First-principles data

ωB97X-D3(BJ) run on transition state for the gas-phase protolysis reaction GeH₂Cl₂ + H₂ → GeH₃Cl + HCl, along the singlet reaction coordinate finished: imaginary frequency magnitude = 873 cm-1, Ge–H distance for the extra bond between the two reactants = 1.88 Å, Mayer bond order of the additional Ge–H bond between the two reactants = 0.20, Σq_Hirshfeld (atoms of reactant 1) = -0.11 e
PBEsol on HSE06 geometries run on BN [F-43m], Be on B's site next to Mg on B's site, charge -1, spin 1/2, about Cs symmetry, nucleus: N with 3 B at 1.53 to 1.54 Å and 1 Be at 1.67 Å, 2.42 Å from the atom with the most spin finished: ¹⁴N isotropic hyperfine coupling constant = 8.78 MHz, axial part b of the ¹⁴N hyperfine interaction (A∥ = a_iso + 2b) = 7.27 MHz, ¹⁴N NQCC = -0.90 MHz, atomic spin population (Voronoi partitioning) = 0.123 electrons
RPBE//rev-vdW-DF2 run on Rh(CH₂CHCH₂)₃ adsorbed on Rh(111) with an O precoverage of 10.2 nm⁻², in-plane cell area 1.57 nm² (remark: the same calculation in rev-vdW-DF2 missed its lab check on clean surfaces; an adsorbed state may be short-lived) finished: adsorption energy E_ads (negative = bound) = 0.26 eV
HSE06//r2SCAN+rVV10 run on rutile-type SnO₂(110) slab with 4.7 HBr per nm² adsorbed on its originally bare surface, surface area of 1.29 nm² per cell (remark: its electronic state is in doubt; sensitive to the slab's thickness) finished: surface-modification-induced change in vacuum level relative to the electrostatic potential at the slab center = -0.09 eV
G0W0@ωB97X-D3(BJ)//ωB97X-D3(BJ) run on gaseous [Al(NMe2)3]2, name: tris(dimethylamido)aluminium dimer (remark: not checked against measurements) finished: binding energy of occupied level 2 counted down from the HOMO, degenerate levels counted once = 7.9 eV, binding energy of occupied level 3 counted down from the HOMO, degenerate levels counted once = 10.0 eV, binding energy of occupied level 4 counted down from the HOMO, degenerate levels counted once = 11.1 eV, binding energy of occupied level 5 counted down from the HOMO, degenerate levels counted once = 11.4 eV, binding energy of occupied level 6 counted down from the HOMO, degenerate levels counted once = 11.7 eV, binding energy of occupied level 7 counted down from the HOMO, degenerate levels counted once = 12.4 eV
r2SCAN run on amorphous Ga-Zn oxide (Ga:Zn = 1:1), Ga atom (bonded to 4 O; 3.27 Å from the defect) at an O vacancy (charge +2; the missing O was bonded to 4 Zn; nearest metals Zn at 2.3 Å, Zn at 2.5 Å, Zn at 2.7 Å, Zn at 2.7 Å and Ga at 3.3 Å) (remark: not checked against measurements; a learned potential made the glass; without the cell's charged background, about 0.2 eV higher per unit of positive charge; with the core hole its sign may differ) finished: Ga 1s binding energy shift in the initial-state approximation, relative to the Ga mean in the pristine film = -0.03 eV, initial-state chemical shift of the Ga 1s XPS binding energy from the same atom's defect-free value = 0.26 eV
r2SCAN+rVV10 run on a-InGaZnO₄ terminated by OH at an areal density of 6.9 nm⁻², band of the Ga-O stretch of O bonded to Ga and Si (mixed with the Si-O stretch of O bonded to Ga and Si; 2 modes per cell) at the reacting site after the step O-H* + O-SiH3* → (O)2SiH2* + H2 (earlier: SiH3(NiPr2) binds at O-H and loses NiPr2 as HNiPr2), in-plane cell area of 1.2 nm² (remark: one small patch, and a learned potential made the glass; the product may have lower forms) finished: average bond length for the stretching mode = 1.803 Å, k_∥ (Cartesian, interatomic, along the bond) = 17.1 eV/Å², contribution of the assigned motion to the band = 73 %
r2SCAN ΔSCF run on monoclinic zirconium dioxide, complex of a missing O atom and O-site Cl (v(O)–Cl(O)), charge +1, on the O site with 3 Zr at 2.05 to 2.16 Å, atom: Cl with 4 Zr at 2.48 to 2.72 Å and 7 O at 2.58 to 3.06 Å, part of the defect (remark: such values missed their lab check, which had only other elements) finished: Cl 2p BE shift referenced to the chlorine-on-oxygen defect with charge +1 = 0.11 eV, initial-state Cl 2p binding-energy shift with respect to the Cl_O defect with charge +1 = 0.26 eV, final-state relaxation contribution to the Cl 2p BE shift (reference: Cl on the O sublattice at charge +1) = -0.15 eV
r2SCAN+rVV10 run on α-cristobalite SiO₂(101) surface with 2.4 OSi(CH3)3 and 2.4 OH groups per nm², N atom (in a molecule with no bond to the surface; bonded to H, N and C; donating an H bond to O) of intact adsorbed benzotriazole, adsorbed at a surface density of 0.61 × 10¹⁴ per cm² (remark: one of several forms of this termination) finished: N-H bond distance = 1.01 Å, bonded N–N distance = 1.35 Å, N-C bond distance = 1.35 Å, r(H···O) as hydrogen-bond donor = 2.16 Å, vertical position with respect to the top non-H surface atom prior to adsorption = -1.5 Å
r2SCAN run on a-InGaZnO (In:Ga:Zn = 3:2:1), O atom (bonded to 1 In and 2 Ga; 2.87 Å from the defect) at an O vacancy holding one H (charge -1; as H on metal; the missing O was bonded to 2 In and 2 Ga; nearest metals Ga at 1.6 Å, Ga at 1.7 Å, In at 2.5 Å, In at 2.9 Å and In at 3.5 Å) (remark: not checked against measurements; a learned potential made the glass; metals trap two of the electrons, and in HSE06 such forms are almost never as stable as charge +1; includes a lasting rearrangement of the glass; without the cell's charged background, about 0.2 eV higher per unit of positive charge; with the core hole its sign may differ) finished: O 1s binding energy shift in the initial-state approximation, relative to the O mean in the pristine film = 0.15 eV, initial-state chemical shift of the O 1s XPS binding energy from the same atom's defect-free value = -0.11 eV
PBEsol + defect scattering theory run on CaAl₂ [Fd-3m, #227], complex of a missing Al atom and an interstitial N atom (v(Al)–Nᵢ), in a hole beside the vacant site (remark: not checked against measurements; another form may be the real one; another form has nearly the same energy) finished: specific residual resistivity (dilute limit) = 26.3 μΩ cm per at.%
ωB97M-V/SMD//B3LYP-D4 run on second intermediate in the aqueous cleavage of the Hf-O bond of Hf(OSiH3)2(OH)-OSiH3 (a cluster model of a silicate of Hf) by HF, 3 further explicit waters, etchant at 1 mol/L, a path on which the metal first binds the new group; at this point: with the bond whole and a new group other than water on the metal finished: Hf(central)–O(leaving) Wiberg index = 0.30, intrinsic atomic orbital (IAO) charge on the Hf center = 1.72 e, leaving-oxygen IAO charge = -0.85 e, WBI of the newly formed Hf–F bond = 0.62